DFT results

| compound | symmetry | functional | result | measured |
|---|---|---|---|---|
| Rb₂UTiO₆ | P4mm, #99 | DFT-r2SCAN | electronic permittivity 4.90; lowest optical vibration at Γ 104 cm⁻¹; highest vibration at Γ, with the longitudinal shift 857 cm⁻¹; lowest polar vibration 104 cm⁻¹; static birefringence 1.51 | - |
| iodine dioxide fluoride | C2, #5 | DFT-r2SCAN | electronic permittivity 3.55; lowest optical vibration at Γ -193 cm⁻¹; highest vibration at Γ, with the longitudinal shift 910 cm⁻¹ | - |
| Cs₃Na₃Lu₂F₁₂ | Ia-3d, #230 | DFT-r2SCAN | electronic permittivity 2.00; lowest optical vibration at Γ 30 cm⁻¹; highest vibration at Γ, with the longitudinal shift 474 cm⁻¹ | - |
| bismuth selenide iodide | Pnma, #62 | DFT-r2SCAN | electronic permittivity 9.26 | - |
| SnClF | P4/nmm | DFT-r2SCAN | electronic permittivity 5.05 | - |
| Li₃Al₃SiCl₁₆ | P-43n, #218 | DFT-r2SCAN | electronic permittivity 2.36; lowest optical vibration at Γ 33 cm⁻¹; highest vibration at Γ, with the longitudinal shift 610 cm⁻¹; mean frequency of the polar vibrations 153 cm⁻¹ | - |
| Cs2BaF4 | Cmmm | DFT-r2SCAN | electronic permittivity 1.95; lowest optical vibration 16 cm⁻¹; top vibration frequency 293 cm⁻¹ | - |
| dilithium hexafluorozirconate | P2₁/c, #14 | DFT-r2SCAN | electronic permittivity 2.33; lowest optical vibration at Γ 56 cm⁻¹; highest vibration at Γ, with the longitudinal shift 644 cm⁻¹ | - |
| tetragonal barium carbodiimide | - | DFT-HSE06 | electronic permittivity 3.59; lowest optical vibration at Γ 90 cm⁻¹; highest vibration at Γ, with the longitudinal shift 2112 cm⁻¹ | - |
| TlAcTe2 | P63/mmc | DFT-r2SCAN | electronic permittivity 7.56 | - |
| KHClF | Ima2 | DFT-r2SCAN | electronic permittivity 2.14; lowest optical vibration at Γ 56 cm⁻¹; highest vibration at Γ, with the longitudinal shift 2775 cm⁻¹; mean frequency of the polar vibrations 78 cm⁻¹ | - |
| Rb2Mo3O10 | Pnma | DFT-r2SCAN | electronic permittivity 3.51; lowest optical vibration at Γ -29 cm⁻¹; highest vibration at Γ, with the longitudinal shift 992 cm⁻¹ | - |
| sodium potassium fluorosilicate | R3, #146 | DFT-r2SCAN | electronic permittivity 1.80; lowest optical vibration 59 cm⁻¹; highest vibration at Γ, with the longitudinal shift 811 cm⁻¹; polar coupling factor 1/ε∞ − 1/ε0 0.391 | - |
| natroaphthitalite (KNa₃(SO₄)₂) | - | DFT-r2SCAN | electronic permittivity 2.27 | - |
| Te₂O₃F₂ | Pmn2₁, #31 | DFT-r2SCAN | electronic permittivity 3.22 | - |
| Cs₂LiScF₆ | Fm-3m, #225 | DFT-r2SCAN | electronic permittivity 2.37; lowest optical vibration -18 cm⁻¹; top vibration frequency 497 cm⁻¹ | - |
| NaLi6TaO6 | R-3m | DFT-r2SCAN | electronic permittivity 3.14; lowest optical vibration at Γ -88 cm⁻¹; highest vibration at Γ, with the longitudinal shift 764 cm⁻¹ | - |
| Li2MgI4 | I-42m | DFT-r2SCAN | electronic permittivity 3.21 | - |
| Tl₂AcAgTe₃ | R3m, #160 | DFT-r2SCAN | electronic permittivity 9.16 | - |
| RbIn(SeO₃)₂ | P-3m1, #164 | DFT-HSE06 | electronic permittivity 2.64; lowest optical vibration at Γ -83 cm⁻¹; highest vibration at Γ, with the longitudinal shift 951 cm⁻¹ | - |
| delafossite copper scandium oxide | R-3m, #166 | DFT-r2SCAN | electronic permittivity 5.51; lowest optical vibration 138 cm⁻¹; highest vibration at Γ, with the longitudinal shift 747 cm⁻¹; largest principal refractive index 2.41; largest principal Born charge of Sc 4.32 e | - |
| Li4CdP2 | R-3m | DFT-r2SCAN | electronic permittivity 6.17 | - |
| ilmenite-type LiNbO3 | R-3 | DFT-r2SCAN | electronic permittivity 4.15; lowest optical vibration at Γ 174 cm⁻¹; highest vibration at Γ, with the longitudinal shift 825 cm⁻¹ | LiNbO3 (R3c): electronic permittivity = 4.5 (single crystal, at 1060 nm, square of refractive index at 1.06 um) |
| beta-cadmium(II) oxalate | - | DFT-r2SCAN | electronic permittivity 3.03 | - |